Relaxed structures from a DFT study of these cases:
- bis(ethylcyclopentadienyl)ruthenium adsorbed on a full inhibitor layer of (dimethylamino)trimethylsilane (bound by SiMe3(NMe2) → SiC3H9* + C2H6N*; 1.1 per nm²) on Ru(0001), with a quarter layer of O in hcp hollows (2×2)
- the reaction Ru(EtCp)2 → C14H17Ru* + H* (by C-H scission, on the surface's metal atoms; Ru(EtCp)2 = bis(ethylcyclopentadienyl)ruthenium) at a full inhibitor layer of (dimethylamino)trimethylsilane (bound by SiMe3(NMe2) → SiC3H9* + C2H6N*; 1.1 per nm²) on Ru(0001), with a quarter layer of O in hcp hollows (2×2)
- the reaction Ru(EtCp)2 → C14H17Ru* + H* (by C-H scission, with the H going to the surface's O; Ru(EtCp)2 = bis(ethylcyclopentadienyl)ruthenium) at a full inhibitor layer of (dimethylamino)trimethylsilane (bound by SiMe3(NMe2) → SiC3H9* + C2H6N*; 1.1 per nm²) on Ru(0001), with a quarter layer of O in hcp hollows (2×2)
- the reaction [C2H6N]* + Ru(EtCp)2 → EtCp* + [C2H6N]Ru(EtCp) (Ru(EtCp)2 = bis(ethylcyclopentadienyl)ruthenium) at a full inhibitor layer of (dimethylamino)trimethylsilane (bound by SiMe3(NMe2) → SiC3H9* + C2H6N*; 1.1 per nm²) on Ru(0001), with a quarter layer of O in hcp hollows (2×2)
- bis(ethylcyclopentadienyl)ruthenium adsorbed on a full inhibitor layer of (dimethylamino)trimethylsilane (bound by SiMe3(NMe2) → SiC3H9* + C2H6N*; 1.1 per nm²), less one molecule per cell, on Ru(0001), with a quarter layer of O in hcp hollows (2×2)
- the reaction Ru(EtCp)2 → C14H17Ru* + H* (by C-H scission, on the surface's metal atoms; Ru(EtCp)2 = bis(ethylcyclopentadienyl)ruthenium) at a full inhibitor layer of (dimethylamino)trimethylsilane (bound by SiMe3(NMe2) → SiC3H9* + C2H6N*; 1.1 per nm²), less one molecule per cell, on Ru(0001), with a quarter layer of O in hcp hollows (2×2)

They can include metastable forms and reference structures, such as a clean host or a free molecule. Learned potentials proposed many of the starting structures, and made any amorphous part.

A slab (C19H33NO7Ru113Si), relaxed in r2SCAN+rVV10 with the first 56 atoms held:
174
Lattice="14.2712 0 0 -7.1356 12.3592 0 0 0 27.5" pbc="T T F"
Ru 4.077 0.589 6
Ru 11.213 0.589 6
Ru -0.51 1.471 6
Ru 6.626 1.471 6
Ru 2.039 2.354 6
Ru 9.174 2.354 6
Ru 4.587 3.237 6
Ru 11.723 3.237 6
Ru 0 4.12 6
Ru 7.136 4.12 6
Ru 2.548 5.003 6
Ru 9.684 5.003 6
Ru -2.039 5.885 6
Ru 5.097 5.885 6
Ru 0.51 6.768 6
Ru 7.645 6.768 6
Ru -4.078 7.651 6
Ru 3.058 7.651 6
Ru -1.529 8.534 6
Ru 5.607 8.534 6
Ru 1.019 9.417 6
Ru 8.155 9.417 6
Ru -3.568 10.299 6
Ru 3.568 10.299 6
Ru -1.019 11.182 6
Ru 6.116 11.182 6
Ru -5.606 12.065 6
Ru 1.529 12.065 6
Ru 5.606 0.294 8.126
Ru 12.742 0.294 8.126
Ru 1.019 1.177 8.126
Ru 8.155 1.177 8.126
Ru 3.568 2.06 8.126
Ru 10.703 2.06 8.126
Ru -1.019 2.943 8.126
Ru 6.116 2.943 8.126
Ru 1.529 3.826 8.126
Ru 8.665 3.826 8.126
Ru 4.078 4.708 8.126
Ru 11.213 4.708 8.126
Ru -0.51 5.591 8.126
Ru 6.626 5.591 8.126
Ru 2.039 6.474 8.126
Ru 9.174 6.474 8.126
Ru -2.549 7.357 8.126
Ru 4.587 7.357 8.126
Ru 0 8.239 8.126
Ru 7.136 8.239 8.126
Ru -4.587 9.122 8.126
Ru 2.548 9.122 8.126
Ru -2.039 10.005 8.126
Ru 5.097 10.005 8.126
Ru 0.51 10.888 8.126
Ru 7.645 10.888 8.126
Ru -4.077 11.771 8.126
Ru 3.058 11.771 8.126
Ru 4.079 0.586 10.214
Ru 11.222 0.613 10.241
Ru 9.184 2.355 10.228
Ru -0.007 4.112 10.218
Ru 5.091 5.893 10.224
Ru -4.078 7.649 10.221
Ru 1.022 9.411 10.219
Ru 3.563 10.269 10.242
Ru 6.119 11.18 10.243
Ru 6.642 1.441 10.278
Ru -0.523 1.484 10.265
Ru 2.048 2.365 10.282
Ru 4.554 3.242 10.274
Ru 11.736 3.208 10.276
Ru 7.165 4.157 10.268
Ru 2.551 4.967 10.274
Ru 9.658 4.992 10.268
Ru -2.018 5.902 10.269
Ru 0.482 6.77 10.272
Ru 7.631 6.753 10.269
Ru 3.081 7.669 10.279
Ru -1.523 8.505 10.272
Ru 5.589 8.524 10.26
Ru 8.164 9.428 10.253
Ru -3.589 10.305 10.277
Ru -1.003 11.198 10.285
Ru -5.6 12.053 10.261
Ru 1.509 12.064 10.279
Ru 12.722 0.303 12.334
Ru 0.982 1.138 12.284
Ru 6.11 2.94 12.261
Ru 11.213 4.702 12.272
Ru 2.037 6.468 12.27
Ru 9.152 6.468 12.313
Ru 7.112 8.292 12.277
Ru -4.636 9.209 12.346
Ru -2.041 10.004 12.321
Ru 5.074 10 12.33
Ru 7.706 10.872 12.302
Ru 3.121 11.756 12.271
Ru 5.705 0.284 12.363
Ru 8.112 1.095 12.364
Ru 3.525 2.148 12.366
Ru 10.774 2.067 12.369
Ru -1.091 2.863 12.371
Ru 1.608 3.797 12.379
Ru 4.002 4.649 12.361
Ru -0.546 5.667 12.367
Ru -2.457 7.322 12.357
Ru 4.553 7.446 12.374
Ru -0.046 8.156 12.359
Ru 2.617 9.079 12.365
Ru 0.497 10.97 12.365
Ru -4.146 11.723 12.358
Ru 8.634 3.92 12.467
Ru 6.707 5.583 12.466
O 4.081 0.603 13.487
O 9.187 2.283 13.544
O -0.013 4.109 13.506
O 5.007 5.905 13.538
O -4.057 7.684 13.512
O 1.01 9.404 13.51
O 4.577 11.474 13.855
N 7.585 4.647 14.141
H 6.287 2.877 14.217
H -1.886 9.191 14.201
H 8.87 6.237 14.723
C -2.14 10.138 14.736
C 6.755 3.677 14.847
H -4.363 9.952 15.068
C 8.26 5.45 15.167
H -0.098 10.934 15.238
H 1.851 0.56 15.319
H -1.072 6.606 15.283
C -3.421 10.404 15.346
H 5.933 4.177 15.369
H -2.817 6.54 15.402
C -1.158 10.93 15.439
Si 4.569 11.485 15.529
H 10.413 1.228 15.631
H 7.367 3.102 15.553
H -1.834 4.271 15.611
H 7.032 11.531 15.622
H 12.148 1.545 15.675
H 3.418 9.308 15.667
H 2.254 10.63 15.691
H 8.909 4.806 15.774
H 7.512 5.921 15.818
H 6.429 9.875 15.757
C 11.363 0.88 16.047
C -1.896 6.403 15.978
H 3.001 1.644 16.084
C 3.23 10.31 16.066
C 6.254 10.908 16.073
C 2.228 0.9 16.289
C -3.245 11.398 16.35
C -1.85 11.713 16.404
C -1.804 4.955 16.463
H 1.41 1.387 16.824
Ru -2.097 9.566 16.833
H -0.87 4.779 17.001
H 5.736 0.073 17.072
H 11.321 0.981 17.135
H -2.632 4.71 17.134
C -1.862 7.404 17.086
C -4.345 12.082 17.093
H 0.302 7.957 17.224
H 3.17 10.236 17.156
H 6.367 10.957 17.16
H -5.142 11.362 17.298
C -0.704 8.078 17.598
H -4.005 7.529 17.708
C -2.984 7.851 17.853
H 3.163 0.072 18.06
C -1.113 8.935 18.665
C -2.529 8.797 18.822
H -0.469 9.569 19.255
H -3.138 9.304 19.553

A slab (C19H33NO7Ru113Si), relaxed in r2SCAN+rVV10 with the first 56 atoms held:
174
Lattice="14.2712 0 0 -7.1356 12.3592 0 0 0 27.5" pbc="T T F"
Ru 4.077 0.589 6
Ru 11.213 0.589 6
Ru -0.51 1.471 6
Ru 6.626 1.471 6
Ru 2.039 2.354 6
Ru 9.174 2.354 6
Ru 4.587 3.237 6
Ru 11.723 3.237 6
Ru 0 4.12 6
Ru 7.136 4.12 6
Ru 2.548 5.003 6
Ru 9.684 5.003 6
Ru -2.039 5.885 6
Ru 5.097 5.885 6
Ru 0.51 6.768 6
Ru 7.645 6.768 6
Ru -4.078 7.651 6
Ru 3.058 7.651 6
Ru -1.529 8.534 6
Ru 5.607 8.534 6
Ru 1.019 9.417 6
Ru 8.155 9.417 6
Ru -3.568 10.299 6
Ru 3.568 10.299 6
Ru -1.019 11.182 6
Ru 6.116 11.182 6
Ru -5.606 12.065 6
Ru 1.529 12.065 6
Ru 5.606 0.294 8.126
Ru 12.742 0.294 8.126
Ru 1.019 1.177 8.126
Ru 8.155 1.177 8.126
Ru 3.568 2.06 8.126
Ru 10.703 2.06 8.126
Ru -1.019 2.943 8.126
Ru 6.116 2.943 8.126
Ru 1.529 3.826 8.126
Ru 8.665 3.826 8.126
Ru 4.078 4.708 8.126
Ru 11.213 4.708 8.126
Ru -0.51 5.591 8.126
Ru 6.626 5.591 8.126
Ru 2.039 6.474 8.126
Ru 9.174 6.474 8.126
Ru -2.549 7.357 8.126
Ru 4.587 7.357 8.126
Ru 0 8.239 8.126
Ru 7.136 8.239 8.126
Ru -4.587 9.122 8.126
Ru 2.548 9.122 8.126
Ru -2.039 10.005 8.126
Ru 5.097 10.005 8.126
Ru 0.51 10.888 8.126
Ru 7.645 10.888 8.126
Ru -4.077 11.771 8.126
Ru 3.058 11.771 8.126
Ru 4.079 0.586 10.214
Ru 11.223 0.613 10.241
Ru 9.183 2.355 10.227
Ru -0.007 4.112 10.218
Ru 5.09 5.893 10.224
Ru -4.078 7.649 10.221
Ru 1.022 9.412 10.218
Ru 3.563 10.269 10.242
Ru 6.119 11.18 10.243
Ru 6.643 1.441 10.277
Ru -0.523 1.484 10.265
Ru 2.048 2.365 10.282
Ru 4.553 3.242 10.273
Ru 11.736 3.208 10.276
Ru 7.164 4.158 10.268
Ru 2.551 4.968 10.273
Ru 9.658 4.992 10.27
Ru -2.018 5.903 10.27
Ru 0.483 6.77 10.272
Ru 7.631 6.753 10.269
Ru 3.081 7.67 10.278
Ru -1.524 8.504 10.273
Ru 5.59 8.524 10.26
Ru 8.165 9.427 10.254
Ru -3.589 10.304 10.279
Ru -1.003 11.198 10.284
Ru -5.6 12.052 10.261
Ru 1.51 12.064 10.278
Ru 12.723 0.303 12.333
Ru 0.983 1.138 12.284
Ru 6.113 2.936 12.261
Ru 11.213 4.704 12.274
Ru 2.037 6.469 12.27
Ru 9.152 6.467 12.314
Ru 7.113 8.291 12.278
Ru -4.634 9.209 12.349
Ru -2.038 10.003 12.321
Ru 5.073 10 12.329
Ru 7.706 10.872 12.302
Ru 3.121 11.757 12.272
Ru 5.704 0.285 12.362
Ru 8.111 1.095 12.365
Ru 3.522 2.147 12.366
Ru 10.773 2.066 12.367
Ru -1.091 2.863 12.37
Ru 1.606 3.798 12.379
Ru 4.001 4.649 12.359
Ru -0.545 5.669 12.365
Ru -2.456 7.324 12.357
Ru 4.552 7.448 12.374
Ru -0.044 8.157 12.358
Ru 2.616 9.08 12.366
Ru 0.499 10.969 12.361
Ru -4.147 11.72 12.359
Ru 8.628 3.916 12.466
Ru 6.706 5.587 12.466
O 4.075 0.601 13.488
O 9.189 2.284 13.547
O -0.017 4.111 13.506
O 5.003 5.906 13.536
O -4.054 7.68 13.512
O 1.009 9.405 13.513
O 4.583 11.475 13.856
N 7.572 4.641 14.138
H 5.984 3.125 14.206
H -1.738 9.193 14.225
H 8.938 6.157 14.725
C -2.081 10.122 14.733
C 6.737 3.668 14.835
H -0.142 11.196 15.122
H -2.132 5.008 15.179
C 8.28 5.409 15.168
H -4.249 9.678 15.153
H 1.687 0.29 15.281
H 7.354 2.905 15.32
H -0.549 6.887 15.411
C -3.365 10.258 15.377
C -1.186 11.066 15.36
H -3.049 6.495 15.469
Si 4.609 11.487 15.529
H 6.104 4.175 15.573
H 7.039 11.066 15.571
H 10.852 1.426 15.663
H 12.617 1.433 15.677
H 3.061 9.565 15.702
H 6.136 9.559 15.745
H 2.182 11.092 15.749
H 8.889 4.735 15.782
H 7.554 5.923 15.81
C -2.339 5.793 15.914
H 2.731 1.479 16.045
C 6.167 10.609 16.049
C 11.734 0.912 16.058
C 3.085 10.584 16.1
C 2.03 0.668 16.251
C -1.051 6.502 16.307
C -3.286 11.321 16.319
C -1.942 11.81 16.305
H -0.354 5.777 16.745
H 1.168 1.078 16.782
H -2.812 5.32 16.778
H 5.566 0.263 16.913
Ru -1.886 9.688 16.865
H 11.724 1.007 17.148
H 6.313 10.651 17.132
C -4.438 11.911 17.062
H 3.04 10.527 17.191
C -1.243 7.616 17.291
H 0.776 8.581 17.323
H -5.166 11.125 17.28
C -0.234 8.544 17.706
H -3.366 7.394 17.96
C -2.424 7.914 18.04
H -4.094 12.304 18.023
C -0.785 9.396 18.71
C -2.147 9.01 18.912
H -0.263 10.183 19.233
H -2.835 9.451 19.617

A slab (C19H33NO7Ru113Si), relaxed in r2SCAN+rVV10 with the first 56 atoms held:
174
Lattice="14.2712 0 0 -7.1356 12.3592 0 0 0 27.5" pbc="T T F"
Ru 4.077 0.589 6
Ru 11.213 0.589 6
Ru -0.51 1.471 6
Ru 6.626 1.471 6
Ru 2.039 2.354 6
Ru 9.174 2.354 6
Ru 4.587 3.237 6
Ru 11.723 3.237 6
Ru 0 4.12 6
Ru 7.136 4.12 6
Ru 2.548 5.003 6
Ru 9.684 5.003 6
Ru -2.039 5.885 6
Ru 5.097 5.885 6
Ru 0.51 6.768 6
Ru 7.645 6.768 6
Ru -4.078 7.651 6
Ru 3.058 7.651 6
Ru -1.529 8.534 6
Ru 5.607 8.534 6
Ru 1.019 9.417 6
Ru 8.155 9.417 6
Ru -3.568 10.299 6
Ru 3.568 10.299 6
Ru -1.019 11.182 6
Ru 6.116 11.182 6
Ru -5.606 12.065 6
Ru 1.529 12.065 6
Ru 5.606 0.294 8.126
Ru 12.742 0.294 8.126
Ru 1.019 1.177 8.126
Ru 8.155 1.177 8.126
Ru 3.568 2.06 8.126
Ru 10.703 2.06 8.126
Ru -1.019 2.943 8.126
Ru 6.116 2.943 8.126
Ru 1.529 3.826 8.126
Ru 8.665 3.826 8.126
Ru 4.078 4.708 8.126
Ru 11.213 4.708 8.126
Ru -0.51 5.591 8.126
Ru 6.626 5.591 8.126
Ru 2.039 6.474 8.126
Ru 9.174 6.474 8.126
Ru -2.549 7.357 8.126
Ru 4.587 7.357 8.126
Ru 0 8.239 8.126
Ru 7.136 8.239 8.126
Ru -4.587 9.122 8.126
Ru 2.548 9.122 8.126
Ru -2.039 10.005 8.126
Ru 5.097 10.005 8.126
Ru 0.51 10.888 8.126
Ru 7.645 10.888 8.126
Ru -4.077 11.771 8.126
Ru 3.058 11.771 8.126
Ru 4.08 0.585 10.215
Ru 11.223 0.614 10.24
Ru 9.182 2.354 10.227
Ru -0.008 4.115 10.219
Ru 5.09 5.893 10.222
Ru -4.079 7.651 10.219
Ru 1.022 9.413 10.221
Ru 3.565 10.272 10.239
Ru 6.12 11.181 10.242
Ru 6.641 1.444 10.279
Ru -0.521 1.487 10.262
Ru 2.045 2.368 10.279
Ru 4.554 3.245 10.272
Ru 11.734 3.209 10.273
Ru 7.164 4.156 10.266
Ru 2.551 4.972 10.269
Ru 9.658 4.989 10.265
Ru -2.023 5.905 10.26
Ru 0.484 6.772 10.264
Ru 7.628 6.753 10.264
Ru 3.081 7.668 10.274
Ru -1.525 8.502 10.258
Ru 5.592 8.526 10.259
Ru 8.164 9.429 10.254
Ru -3.576 10.3 10.284
Ru -1.009 11.189 10.287
Ru -5.599 12.056 10.264
Ru 1.511 12.065 10.277
Ru 12.724 0.306 12.33
Ru 0.98 1.143 12.282
Ru 6.11 2.942 12.26
Ru 11.214 4.708 12.27
Ru 2.031 6.472 12.266
Ru 9.141 6.46 12.303
Ru 7.113 8.291 12.277
Ru -4.638 9.207 12.35
Ru 5.079 10.004 12.33
Ru 7.703 10.876 12.3
Ru 3.124 11.759 12.271
Ru 5.705 0.286 12.37
Ru 8.114 1.1 12.359
Ru 10.771 2.068 12.368
Ru 3.518 2.163 12.357
Ru -1.095 2.866 12.367
Ru 1.605 3.805 12.374
Ru 4.001 4.655 12.357
Ru -0.547 5.66 12.352
Ru -2.487 7.304 12.383
Ru 4.552 7.447 12.371
Ru -0.013 8.163 12.382
Ru 2.627 9.084 12.358
Ru -2.043 10.039 12.397
Ru 0.509 10.972 12.367
Ru -4.149 11.718 12.369
Ru 8.63 3.92 12.471
Ru 6.699 5.582 12.463
H -1.561 8.57 13.347
O 4.057 0.641 13.473
O 9.186 2.284 13.547
O -0.017 4.111 13.503
O 5.005 5.91 13.54
O -4.119 7.655 13.512
O 1.065 9.426 13.515
O 4.598 11.49 13.849
N 7.558 4.639 14.138
H 6.189 2.91 14.204
C -2.169 10.451 14.437
H 8.859 6.206 14.744
C 6.722 3.668 14.837
H -0.198 6.956 14.915
H -4.143 9.529 14.995
H -0.297 11.588 14.978
C 8.208 5.448 15.176
H -3.002 6.361 15.169
C -3.288 10.121 15.288
C -1.262 11.199 15.277
H 5.934 4.176 15.401
H 7.336 3.051 15.503
Si 4.657 11.538 15.523
H 10.502 1.283 15.624
H 7.128 11.616 15.57
H 12.238 1.603 15.66
H -1.414 4.491 15.673
H 3.544 9.356 15.744
H 6.535 9.954 15.656
H 2.358 10.663 15.727
H 8.81 4.801 15.825
H 7.445 5.951 15.783
C -0.439 7.361 15.89
C 11.456 0.935 16.032
H 11.184 4.014 15.96
C 6.36 10.974 16.013
C 3.339 10.367 16.11
C -2.718 6.143 16.203
Ru -1.516 9.259 16.227
C -2.288 4.678 16.302
H 1.339 8.634 16.345
C -1.639 7.089 16.621
C 0.381 8.244 16.649
C -3.115 10.706 16.582
C -1.851 11.375 16.567
H -3.609 6.323 16.814
H 8.695 9.365 16.812
H 11.418 1.033 17.121
H 6.496 10.982 17.097
H 3.282 10.328 17.202
H -2.032 4.403 17.328
H -1.415 11.912 17.398
H -4.742 11.585 17.603
C -4.991 9.452 17.728
C -4.108 10.694 17.7
H -4.382 8.551 17.821
C -1.541 7.807 17.856
C -0.301 8.521 17.872
H -2.28 7.804 18.643
H 8.581 9.49 18.564
H -3.575 10.8 18.65
H 0.054 9.158 18.668

A slab (C19H33NO7Ru113Si), relaxed in r2SCAN+rVV10 with the first 56 atoms held:
174
Lattice="14.2712 0 0 -7.1356 12.3592 0 0 0 27.5" pbc="T T F"
Ru 4.077 0.589 6
Ru 11.213 0.589 6
Ru -0.51 1.471 6
Ru 6.626 1.471 6
Ru 2.039 2.354 6
Ru 9.174 2.354 6
Ru 4.587 3.237 6
Ru 11.723 3.237 6
Ru 0 4.12 6
Ru 7.136 4.12 6
Ru 2.548 5.003 6
Ru 9.684 5.003 6
Ru -2.039 5.885 6
Ru 5.097 5.885 6
Ru 0.51 6.768 6
Ru 7.645 6.768 6
Ru -4.078 7.651 6
Ru 3.058 7.651 6
Ru -1.529 8.534 6
Ru 5.607 8.534 6
Ru 1.019 9.417 6
Ru 8.155 9.417 6
Ru -3.568 10.299 6
Ru 3.568 10.299 6
Ru -1.019 11.182 6
Ru 6.116 11.182 6
Ru -5.606 12.065 6
Ru 1.529 12.065 6
Ru 5.606 0.294 8.126
Ru 12.742 0.294 8.126
Ru 1.019 1.177 8.126
Ru 8.155 1.177 8.126
Ru 3.568 2.06 8.126
Ru 10.703 2.06 8.126
Ru -1.019 2.943 8.126
Ru 6.116 2.943 8.126
Ru 1.529 3.826 8.126
Ru 8.665 3.826 8.126
Ru 4.078 4.708 8.126
Ru 11.213 4.708 8.126
Ru -0.51 5.591 8.126
Ru 6.626 5.591 8.126
Ru 2.039 6.474 8.126
Ru 9.174 6.474 8.126
Ru -2.549 7.357 8.126
Ru 4.587 7.357 8.126
Ru 0 8.239 8.126
Ru 7.136 8.239 8.126
Ru -4.587 9.122 8.126
Ru 2.548 9.122 8.126
Ru -2.039 10.005 8.126
Ru 5.097 10.005 8.126
Ru 0.51 10.888 8.126
Ru 7.645 10.888 8.126
Ru -4.077 11.771 8.126
Ru 3.058 11.771 8.126
Ru 4.08 0.588 10.216
Ru 11.223 0.612 10.239
Ru 9.182 2.356 10.224
Ru -0.007 4.115 10.216
Ru 5.091 5.893 10.22
Ru -4.077 7.651 10.225
Ru -1.527 8.508 10.249
Ru 1.021 9.41 10.227
Ru 3.563 10.27 10.239
Ru 6.121 11.181 10.242
Ru 6.643 1.445 10.278
Ru -0.52 1.484 10.264
Ru 2.049 2.364 10.278
Ru 4.556 3.244 10.272
Ru 11.738 3.208 10.267
Ru 7.163 4.154 10.266
Ru 2.553 4.972 10.268
Ru 9.657 4.991 10.26
Ru -2.02 5.908 10.28
Ru 0.487 6.771 10.269
Ru 7.63 6.754 10.265
Ru 3.083 7.67 10.275
Ru 5.593 8.524 10.259
Ru 8.163 9.43 10.251
Ru -3.578 10.303 10.275
Ru -1.011 11.192 10.28
Ru -5.601 12.056 10.261
Ru 1.512 12.067 10.274
Ru 12.722 0.301 12.332
Ru 0.985 1.138 12.283
Ru 6.108 2.941 12.264
Ru 11.194 4.683 12.296
Ru 2.033 6.472 12.269
Ru 9.139 6.456 12.307
Ru 7.116 8.294 12.276
Ru -4.639 9.216 12.342
Ru -2.027 10.004 12.345
Ru 5.078 10.002 12.326
Ru 7.704 10.876 12.3
Ru 3.123 11.758 12.268
Ru 5.704 0.286 12.364
Ru 8.118 1.099 12.357
Ru 10.775 2.071 12.364
Ru 3.525 2.155 12.361
Ru -1.09 2.863 12.367
Ru 1.614 3.795 12.37
Ru 4.001 4.653 12.357
Ru -0.52 5.652 12.383
Ru -2.468 7.358 12.404
Ru 4.558 7.443 12.369
Ru -0.048 8.174 12.369
Ru 2.635 9.078 12.356
Ru 0.506 10.973 12.355
Ru -4.143 11.719 12.363
Ru 8.634 3.922 12.473
Ru 6.698 5.576 12.459
H -2.1 5.795 13.384
O 4.068 0.62 13.481
O 9.193 2.277 13.55
O 0.028 4.072 13.513
O 5.007 5.906 13.54
O -4.122 7.69 13.503
O 1.053 9.417 13.49
O 4.579 11.477 13.854
N 7.552 4.638 14.137
H 6.383 2.781 14.192
C -2.059 10.293 14.383
H 8.789 6.252 14.748
C 6.706 3.659 14.814
H -0.207 6.553 14.842
H -0.126 11.354 14.895
H -4.033 9.416 15.01
H 5.81 4.132 15.226
C 8.159 5.474 15.177
C -1.092 10.982 15.212
H -3.136 6.229 15.327
C -3.147 9.969 15.279
Si 4.516 11.484 15.53
H 7.272 3.161 15.611
H -1.555 4.284 15.584
H 2.205 10.582 15.554
H 2.214 12.348 15.628
H 11.962 1.564 15.668
H 4.959 9.059 15.73
H 6.459 9.988 15.717
H 13.512 0.732 15.77
H 8.773 4.853 15.84
H 7.371 5.956 15.769
C -0.386 7.032 15.794
C 2.713 11.444 15.996
C 12.469 0.695 16.097
H 11.07 3.868 16.061
H 1.477 8.234 16.074
Ru -1.354 9.01 16.089
C 5.435 9.97 16.104
C -2.339 4.49 16.317
C -2.72 5.972 16.305
C 0.517 7.916 16.452
C -1.608 11.118 16.534
C -1.559 6.87 16.598
C -2.891 10.489 16.583
H 8.751 9.467 16.828
H -3.51 6.165 17.037
H 2.578 11.4 17.081
H 12.448 0.794 17.185
H 5.484 9.911 17.195
H -1.971 4.181 17.298
H -1.109 11.598 17.364
H -4.366 8.363 17.573
C -0.08 8.296 17.691
C -4.854 9.334 17.683
C -1.354 7.65 17.781
C -3.821 10.451 17.755
H -4.337 11.418 17.81
H 0.35 8.96 18.427
H -2.054 7.737 18.6
H 8.8 9.313 18.582
H -3.234 10.368 18.674

A slab (C5H15NO7Ru112Si), relaxed in r2SCAN+rVV10 with the first 56 atoms held:
141
Lattice="14.2712 0 0 -7.1356 12.3592 0 0 0 25" pbc="T T F"
Ru 4.077 0.589 6
Ru 11.213 0.589 6
Ru -0.51 1.471 6
Ru 6.626 1.471 6
Ru 2.039 2.354 6
Ru 9.174 2.354 6
Ru 4.587 3.237 6
Ru 11.723 3.237 6
Ru 0 4.12 6
Ru 7.136 4.12 6
Ru 2.548 5.003 6
Ru 9.684 5.003 6
Ru -2.039 5.885 6
Ru 5.097 5.885 6
Ru 0.51 6.768 6
Ru 7.645 6.768 6
Ru -4.078 7.651 6
Ru 3.058 7.651 6
Ru -1.529 8.534 6
Ru 5.607 8.534 6
Ru 1.019 9.417 6
Ru 8.155 9.417 6
Ru -3.568 10.299 6
Ru 3.568 10.299 6
Ru -1.019 11.182 6
Ru 6.116 11.182 6
Ru -5.606 12.065 6
Ru 1.529 12.065 6
Ru 5.606 0.294 8.126
Ru 12.742 0.294 8.126
Ru 1.019 1.177 8.126
Ru 8.155 1.177 8.126
Ru 3.568 2.06 8.126
Ru 10.703 2.06 8.126
Ru -1.019 2.943 8.126
Ru 6.116 2.943 8.126
Ru 1.529 3.826 8.126
Ru 8.665 3.826 8.126
Ru 4.078 4.708 8.126
Ru 11.213 4.708 8.126
Ru -0.51 5.591 8.126
Ru 6.626 5.591 8.126
Ru 2.039 6.474 8.126
Ru 9.174 6.474 8.126
Ru -2.549 7.357 8.126
Ru 4.587 7.357 8.126
Ru 0 8.239 8.126
Ru 7.136 8.239 8.126
Ru -4.587 9.122 8.126
Ru 2.548 9.122 8.126
Ru -2.039 10.005 8.126
Ru 5.097 10.005 8.126
Ru 0.51 10.888 8.126
Ru 7.645 10.888 8.126
Ru -4.077 11.771 8.126
Ru 3.058 11.771 8.126
Ru 4.079 0.587 10.213
Ru 11.223 0.612 10.241
Ru 9.182 2.355 10.227
Ru -0.007 4.114 10.218
Ru 5.09 5.893 10.223
Ru -4.078 7.649 10.224
Ru 1.021 9.411 10.22
Ru 3.563 10.269 10.242
Ru 6.12 11.18 10.245
Ru 6.641 1.439 10.276
Ru -0.522 1.484 10.262
Ru 2.05 2.363 10.282
Ru 4.554 3.241 10.275
Ru 11.736 3.208 10.275
Ru 7.165 4.157 10.267
Ru 2.551 4.967 10.274
Ru 9.657 4.993 10.271
Ru -2.018 5.906 10.274
Ru 0.481 6.771 10.275
Ru 7.633 6.754 10.269
Ru 3.08 7.67 10.279
Ru -1.524 8.503 10.272
Ru 5.59 8.525 10.259
Ru 8.168 9.428 10.257
Ru -3.593 10.304 10.278
Ru -1 11.2 10.282
Ru -5.598 12.05 10.26
Ru 1.507 12.063 10.279
Ru 12.721 0.303 12.333
Ru 0.985 1.135 12.28
Ru 6.109 2.938 12.263
Ru 11.212 4.703 12.272
Ru 2.037 6.469 12.271
Ru 9.153 6.469 12.318
Ru 7.114 8.294 12.278
Ru -2.036 10.002 12.274
Ru 5.072 10.001 12.33
Ru 7.707 10.874 12.305
Ru 3.122 11.758 12.269
Ru 5.699 0.27 12.367
Ru 8.111 1.096 12.364
Ru 3.527 2.139 12.37
Ru 10.773 2.068 12.365
Ru -1.091 2.863 12.367
Ru 1.609 3.796 12.376
Ru 4 4.646 12.361
Ru -0.548 5.67 12.37
Ru -2.451 7.34 12.372
Ru 4.552 7.45 12.371
Ru -0.06 8.168 12.369
Ru 2.614 9.082 12.364
Ru -4.621 9.219 12.366
Ru 0.484 10.969 12.377
Ru -4.136 11.713 12.366
Ru 8.633 3.922 12.468
Ru 6.704 5.582 12.458
O 4.081 0.588 13.502
O 9.19 2.281 13.542
O -0.013 4.107 13.496
O 5.006 5.907 13.531
O -4.056 7.687 13.51
O 1.011 9.408 13.509
O 4.583 11.479 13.848
N 7.569 4.645 14.132
H 6.375 2.805 14.196
H 8.841 6.241 14.729
C 6.722 3.674 14.818
H 5.837 4.155 15.243
C 8.207 5.47 15.166
Si 4.518 11.495 15.531
H 7.291 3.165 15.605
H 2.22 10.572 15.563
H 2.206 12.338 15.601
H 11.957 1.581 15.659
H 4.963 9.076 15.732
H 6.469 10 15.733
H 13.511 0.75 15.755
H 8.824 4.837 15.814
H 7.437 5.96 15.773
C 2.716 11.45 15.986
C 12.469 0.712 16.083
C 5.441 9.986 16.106
H 2.579 11.425 17.07
H 12.453 0.809 17.172
H 5.477 9.928 17.197
